r²SCAN run on BiSnPd2La (space group #129), Mössbauer signal from 119Sn nuclei finished: isomer shift (IS) at the Sn site relative to CaSnO3 or SnO2 = 1.76 mm/s, QS(Sn) = 1.04 mm/s, principal EFG component V_zz at the Sn site = -12.5 ×10²¹ V/m², asymmetry parameter of the electric field gradient at Sn = 0.00